crystal, case, method, remark, result
"substrate-free HfO2 film 16 cation layers thick, cut parallel to the (-101) plane of the monoclinic P21/c crystal", adsorbate-free, r²SCAN+rVV10, the same calculation in HSE06 missed its lab check; the k-mesh can miss a band edge, IE from the bulk valence band edge (two-face mean) 6.98 eV
"substrate-free ZrO2 film 4 cation layers thick, cut parallel to the (011) plane of the monoclinic P21/c crystal", adsorbate-free, HSE06 on r²SCAN+rVV10 geometries, not checked against measurements; the k-mesh can miss a band edge, IP (average of both sides) 7.09 eV; Eea averaged over the two sides 1.75 eV; calculated VBM–CBM gap (counting any surface states) 5.33 eV